DFT results

HSE06 + SOC predicts that the ZnS$_{0.625}$Se$_{0.125}$Te$_{0.25}$/ZnSe interface on a (001) GaAs substrate has an electron barrier from the first layer into the second of -0.114 eV, a hole barrier from the first layer into the second of 0.240 eV, a calculated first layer's gap of 2.192 eV and a calculated second layer's gap of 2.318 eV.

HSE06 + SOC predicts that the CdTe/Hg$_{0.5}$Cd$_{0.375}$Mg$_{0.125}$Te interface on a (110) CdTe substrate has an electron barrier from the first layer into the second of -0.477 eV, a hole barrier from the first layer into the second of -0.167 eV, a calculated first layer's gap of 1.266 eV and a calculated second layer's gap of 0.623 eV.

HSE06 + SOC predicts that the Al$_{0.625}$Ga$_{0.375}$P$_{0.3125}$Sb$_{0.6875}$/In$_{0.875}$Al$_{0.125}$As$_{0.1875}$P$_{0.8125}$ interface on a (001) InP substrate has an electron barrier from the first layer into the second of -0.570 eV, a hole barrier from the first layer into the second of 0.645 eV, a calculated first layer's gap of 1.333 eV and a calculated second layer's gap of 1.407 eV.

HSE06 + SOC gives Si0.625Ge0.375/Si0.75Ge0.25 on Si(001) an electron barrier from the first layer into the second of -0.048 eV, a hole barrier from the first layer into the second of 0.127 eV, a calculated first layer's gap of 0.856 eV and a calculated second layer's gap of 0.935 eV.

HSE06 + SOC gives the In$_{0.1875}$Al$_{0.8125}$Sb/InAs$_{0.75}$Sb$_{0.25}$ interface on a (001) InP$_{0.4375}$Sb$_{0.5625}$ substrate (remark: a layer has next to no gap) an electron barrier from the first layer into the second of -1.457 eV, a hole barrier from the first layer into the second of -0.010 eV, a calculated first layer's gap of 1.459 eV and a calculated second layer's gap of -0.009 eV.

a dielectric-dependent hybrid + SOC predicts that β-Ga2O3/β-Al0.75In0.5Ga0.75O3 on β-Al1.25In0.5Ga0.25O3(−201) has an electron barrier from the first layer into the second of 0.252 eV, a calculated first layer's gap of 4.957 eV and a calculated second layer's gap of 4.985 eV.

HSE06 + SOC gives the In$_{0.375}$Ga$_{0.625}$P/AlAs interface on a (001) GaAs substrate an electron barrier from the first layer into the second of -0.105 eV, a hole barrier from the first layer into the second of 0.125 eV, a calculated first layer's gap of 1.951 eV and a calculated second layer's gap of 1.971 eV.

a dielectric-dependent hybrid + SOC predicts that β-Al1.5In0.25Ga0.25O3/β-Al0.75Ga1.25O3 on β-Al0.75Ga1.25O3(−201) has an electron barrier from the first layer into the second of -0.410 eV, a calculated first layer's gap of 6.365 eV and a calculated second layer's gap of 5.946 eV.

HSE06 + SOC predicts that Al0.1875Ga0.8125As/In0.625Al0.375P on GaAs(001) has an electron barrier from the first layer into the second of 0.147 eV, a hole barrier from the first layer into the second of 0.505 eV, a calculated first layer's gap of 1.534 eV and a calculated second layer's gap of 2.185 eV.

a dielectric-dependent hybrid + SOC gives the β-Ga$_{2}$O$_{3}$/β-Al$_{1.5}$In$_{0.5}$O$_{3}$ interface on a (010) β-Al$_{0.75}$In$_{0.5}$Ga$_{0.75}$O$_{3}$ substrate an electron barrier from the first layer into the second of 0.851 eV, a calculated first layer's gap of 4.866 eV and a calculated second layer's gap of 5.982 eV.

HSE06 + SOC predicts that In0.25Al0.75As/In0.75Al0.25P on InP(001) has an electron barrier from the first layer into the second of -0.181 eV, a hole barrier from the first layer into the second of 0.187 eV, a calculated first layer's gap of 1.753 eV and a calculated second layer's gap of 1.759 eV.

HSE06 + SOC predicts that the In$_{0.6875}$Al$_{0.3125}$P/In$_{0.25}$Ga$_{0.75}$As interface on a (001) GaAs substrate has an electron barrier from the first layer into the second of -0.536 eV, a hole barrier from the first layer into the second of -0.651 eV, a calculated first layer's gap of 2.137 eV and a calculated second layer's gap of 0.950 eV.

HSE06 + SOC gives In0.25Al0.75As0.6875P0.3125/AlAs on AlAs(001) an electron barrier from the first layer into the second of -0.029 eV, a hole barrier from the first layer into the second of 0.084 eV, a calculated first layer's gap of 1.938 eV and a calculated second layer's gap of 1.992 eV.

a dielectric-dependent hybrid + SOC gives the SrHfO$_{3}$/LaLu$_{0.75}$Y$_{0.25}$O$_{3}$ interface on a (001) BaSn$_{0.75}$Ge$_{0.25}$O$_{3}$ substrate (remark: this method failed a lab check: barrier for electrons) an electron barrier from the first layer into the second of 0.988 eV.

HSE06 + SOC predicts that the Zn$_{0.25}$Mg$_{0.75}$Se/Hg$_{0.3125}$Cd$_{0.6875}$S interface on a (001) InP substrate has an electron barrier from the first layer into the second of -1.368 eV, a hole barrier from the first layer into the second of -0.267 eV, a calculated first layer's gap of 3.108 eV and a calculated second layer's gap of 1.474 eV.

HSE06 + SOC predicts that the Al$_{0.75}$Ga$_{0.25}$Sb/AlAs$_{0.125}$Sb$_{0.875}$ interface on a (001) GaSb substrate has an electron barrier from the first layer into the second of -0.027 eV, a hole barrier from the first layer into the second of 0.185 eV, a calculated first layer's gap of 1.350 eV and a calculated second layer's gap of 1.508 eV.

HSE06 + SOC gives the In$_{0.5625}$Ga$_{0.4375}$As$_{0.5}$Sb$_{0.5}$/AlSb interface on a (001) InAs$_{0.6875}$Sb$_{0.3125}$ substrate an electron barrier from the first layer into the second of 1.080 eV, a hole barrier from the first layer into the second of 0.231 eV, a calculated first layer's gap of 0.125 eV and a calculated second layer's gap of 1.437 eV.

HSE06 + SOC predicts that the MgS/Zn$_{0.5}$Cd$_{0.0625}$Mg$_{0.4375}$S$_{0.75}$Te$_{0.25}$ interface on a (001) MgS substrate has an electron barrier from the first layer into the second of -0.345 eV, a hole barrier from the first layer into the second of -1.706 eV, a calculated first layer's gap of 4.539 eV and a calculated second layer's gap of 2.488 eV.

a dielectric-dependent hybrid + SOC predicts that the Ca$_{0.5}$Pb$_{0.5}$HfO$_{3}$/Sr$_{0.5}$Pb$_{0.5}$SnO$_{3}$ interface on a (001) Ca$_{0.5}$Pb$_{0.5}$HfO$_{3}$ substrate (remark: this method failed a lab check: barrier for electrons) has an electron barrier from the first layer into the second of -1.641 eV.

HSE06 + SOC gives the InAs$_{0.375}$P$_{0.625}$/In$_{0.8125}$Ga$_{0.1875}$As interface on a (001) GaSb substrate an electron barrier from the first layer into the second of -0.273 eV, a hole barrier from the first layer into the second of -0.189 eV, a calculated first layer's gap of 0.684 eV and a calculated second layer's gap of 0.221 eV.

HSE06 + SOC gives the InAs$_{0.9375}$Sb$_{0.0625}$/AlSb interface on a (001) InAs substrate an electron barrier from the first layer into the second of 1.354 eV, a hole barrier from the first layer into the second of -0.147 eV, a calculated first layer's gap of 0.212 eV and a calculated second layer's gap of 1.419 eV.

a dielectric-dependent hybrid + SOC predicts that the β-Al$_{0.5}$Ga$_{1.5}$O$_{3}$/β-AlGaO$_{3}$ interface on a ($\bar{2}$01) β-Al$_{0.5}$Ga$_{1.5}$O$_{3}$ substrate has an electron barrier from the first layer into the second of 0.506 eV, a calculated first layer's gap of 5.554 eV and a calculated second layer's gap of 6.225 eV.

a dielectric-dependent hybrid + SOC predicts that the β-Al$_{1.25}$In$_{0.25}$Ga$_{0.5}$O$_{3}$/β-Al$_{0.75}$Ga$_{1.25}$O$_{3}$ interface on a ($\bar{2}$01) β-Al$_{1.25}$In$_{0.25}$Ga$_{0.5}$O$_{3}$ substrate has an electron barrier from the first layer into the second of -0.177 eV, a calculated first layer's gap of 6.013 eV and a calculated second layer's gap of 5.869 eV.

HSE06 + SOC gives the GaAs/In$_{0.1875}$Ga$_{0.8125}$As interface on a (110) GaAs substrate an electron barrier from the first layer into the second of -0.142 eV, a hole barrier from the first layer into the second of -0.106 eV, a calculated first layer's gap of 1.304 eV and a calculated second layer's gap of 1.057 eV.

HSE06 + SOC predicts that the Al$_{0.4375}$Ga$_{0.5625}$P/GaP interface on a (001) Al$_{0.4375}$Ga$_{0.5625}$P substrate has an electron barrier from the first layer into the second of 0.224 eV, a hole barrier from the first layer into the second of -0.272 eV, a calculated first layer's gap of 2.235 eV and a calculated second layer's gap of 2.187 eV.

HSE06 + SOC gives the In$_{0.5}$Ga$_{0.5}$P/Al$_{0.0625}$Ga$_{0.9375}$As interface on a (001) GaAs substrate an electron barrier from the first layer into the second of -0.136 eV, a hole barrier from the first layer into the second of -0.430 eV, a calculated first layer's gap of 1.940 eV and a calculated second layer's gap of 1.373 eV.

HSE06 + SOC gives the Hg$_{0.0625}$Zn$_{0.9375}$Se/Zn$_{0.875}$Mg$_{0.125}$Se interface on a (110) GaAs substrate an electron barrier from the first layer into the second of 0.173 eV, a hole barrier from the first layer into the second of 0.175 eV, a calculated first layer's gap of 2.078 eV and a calculated second layer's gap of 2.425 eV.

HSE06 + SOC predicts that Al0.6875Ga0.3125As/In0.625Al0.375P on Al0.875Ga0.125As(110) has an electron barrier from the first layer into the second of -0.083 eV, a hole barrier from the first layer into the second of 0.229 eV, a calculated first layer's gap of 1.968 eV and a calculated second layer's gap of 2.115 eV.

a dielectric-dependent hybrid + SOC gives the LaGa$_{0.75}$Sc$_{0.25}$O$_{3}$/LaAl$_{0.25}$Sc$_{0.75}$O$_{3}$ interface on a (001) LaGa$_{0.75}$Sc$_{0.25}$O$_{3}$ substrate (remark: this method failed a lab check: barrier for electrons) an electron barrier from the first layer into the second of -0.091 eV.

HSE06 + SOC predicts that the In$_{0.4375}$Al$_{0.5625}$As/In$_{0.625}$Ga$_{0.375}$As interface on a (110) InP substrate has an electron barrier from the first layer into the second of -0.610 eV, a hole barrier from the first layer into the second of -0.334 eV, a calculated first layer's gap of 1.497 eV and a calculated second layer's gap of 0.553 eV.

a dielectric-dependent hybrid + SOC predicts that the CaZrO$_{3}$/PbZrO$_{3}$ interface on a (001) CaZrO$_{3}$ substrate (remark: this method failed a lab check: barrier for electrons) has an electron barrier from the first layer into the second of -1.604 eV.

HSE06 + SOC gives In0.1875Al0.8125Sb/In0.8125Ga0.1875As on InAs(110) an electron barrier from the first layer into the second of -1.269 eV, a hole barrier from the first layer into the second of 0.376 eV, a calculated first layer's gap of 1.106 eV and a calculated second layer's gap of 0.213 eV.